First-principles data

When C₉H₁₅ClN₂O₃ (P2₁) is calculated with r²SCAN+rVV10, the enthalpy of formation is -0.41 eV atom⁻¹.
When Ca3PdBi3 (C2/m) is calculated with r²SCAN+rVV10, the enthalpy of formation is -0.83 eV atom⁻¹.
When C22H34Co2N2O20 (P-1) is calculated with r²SCAN+rVV10, the magnetic moment is 0.04 Bohr magnetons per atom.
When the 193Ir Mössbauer resonance in Mg₃Ir₄Sn (Pmmm) is calculated with DFT (r2SCAN), the site-averaged isomer shift δIS (rel. to Ir metal) is -0.69 mm/s.
We ran DFT (r2SCAN) on Y₂ScB₆ (Pbam) and found that its reflectance at a wavelength of 450 nm is 43 %, its reflectance at a wavelength of 550 nm is 43 %, its reflectance at a wavelength of 633 nm is 41 % and its reflectance at a wavelength of 650 nm is 42 %.
We ran DFT (r2SCAN) on Ho₂PdGe₆ (Amm2) and found that its ε2 at 0.5 eV excluding the intraband (Drude) term is 63, its ε2 at 0.75 eV excluding the intraband (Drude) term is 54, its ε2 at 1 eV excluding the intraband (Drude) term is 44, its ε2 at 1.25 eV excluding the intraband (Drude) term is 34, its ε2 at 1.5 eV excluding the intraband (Drude) term is 30 and its ε2 at 2 eV excluding the intraband (Drude) term is 22.
When PdAu2Ga4 (C2/m) is calculated with DFT (r2SCAN) (remark: metallic, and in good metals electrons carry most of the heat), the bulk modulus divided by modulus of rigidity is 2.85, the longitudinal elastic wave velocity (vl) is 3.51 km/s, the sound velocity vT (shear mode) is 1.72 km/s, the average speed of sound is 1.93 km/s, the θD is 220 K and the glass limit of κ_lat is 0.57 W m-1 K-1.
When the 189Os Mössbauer spectrum of Ba2RuOsO6 (R-3m) is calculated with DFT (r2SCAN), the average isomer shift relative to a ¹⁸⁹Ir source is 0.07 mm/s.
We ran DFT (r2SCAN) on CaPtP₂ (P2/m) and found that its principal EFG component Vzz at the Ca site is 1.89 ×10²¹ V/m², its Ca-site field-gradient asymmetry parameter is 0.61, its absolute value of eQV_zz/h at the calcium nucleus is 1.87 MHz, its position of the highest-frequency peak in the calcium NQR spectrum is 0.385 MHz, its principal EFG component Vzz at the P site is 7.14 ×10²¹ V/m² and its P-site field-gradient asymmetry parameter is 0.37.
We ran hybrid DFT (HSE06) on CrSnSe₂ (P2₁/m) and found that its calculated energy gap is 0.00 eV.
When C₁₄H₁₈N₂Ni₂O₁₄ (P1̄) is calculated with r²SCAN+U+rVV10, the mean atoms-in-molecules (AIM) charge on N is -1.31 e, the mean atoms-in-molecules (AIM) charge on H is 0.46 e, the mean atoms-in-molecules (AIM) charge on Ni is 1.36 e, the mean atoms-in-molecules (AIM) charge on C is 0.65 e and the mean atoms-in-molecules (AIM) charge on O is -1.26 e.
We ran r²SCAN+rVV10 on Sr₄SeS₃ (Pm3̄m) and found that its elastic stiffness constant C11 is 122 GPa, its elastic stiffness constant C12 is 17.3 GPa and its elastic stiffness constant C44 is 26.1 GPa.
When K4As3 (Cmcm) is calculated with r²SCAN+rVV10, the atomic volume is 32.2 Å^3/atom.
We ran r²SCAN+U on NaCuGaF6 (C2/c) and found that its enthalpy of formation is -2.61 eV atom⁻¹.
When YOCl (R-3m) is calculated with r²SCAN+rVV10, the shear modulus G is 22.5 GPa, the elastic modulus is 57.4 GPa, the Poisson ratio (ν) is 0.28, the ρ_calc is 4.05 g cm⁻³, the K is 33.7 GPa and the universal anisotropy index A^U is 3.9.
When MnAu₆Ga (C2/m) is calculated with DFT (r2SCAN), the Ga 4p orbital occupancy per atom is 2.5 and the EF-referenced center of mass of the occupied Ga 4p partial DOS is -4.31 eV.
When Tl₃Bi₂ScS₆ (C2/m) is calculated with r²SCAN+rVV10, the energy separation between the two highest valence bands is 0.67 eV.
We ran DFT (r2SCAN) on BaLa₂Zn (P4/mmm) and found that its atomic volume is 38.1 Å^3/atom.
When Bi₂NiRhO₆ (P2₁/c) is calculated with r²SCAN+U, the ⟨V_Bader⟩(Bi) is 16.3 Å³, the ⟨V_Bader⟩(Ni) is 8.8 Å³, the ⟨V_Bader⟩(Rh) is 10.9 Å³ and the ⟨V_Bader⟩(O) is 11.4 Å³.
We ran DFT (r2SCAN) on TiPd₆Cu₅ (Cmmm) and found that its volume-normalised absorption cross-section of a small spherical particle in water over 400–700 nm is 13 μm²/μm³ and its volume-normalised absorption cross-section of a small spherical particle in water over 700–1350 nm is 3.6 μm²/μm³.
When HfTa₃N₆ (P2₁/m) is calculated with DFT (r2SCAN), the maximum ρλ over the transport axes is 97.6 ×10⁻¹⁶ Ω m².
We ran DFT (r2SCAN) on Sm₂Rh₃Ge₅ (Ibam) and found that its atomic volume is 18.1 Å^3/atom.
When Tl₃IBr₄ (Pmmn) is calculated with r²SCAN+rVV10, the enthalpy of formation is -0.63 eV atom⁻¹.
When FrAgPuSe₃ (Cmcm) is calculated with r²SCAN+rVV10, the magnetic moment is 0.00 Bohr magnetons per atom.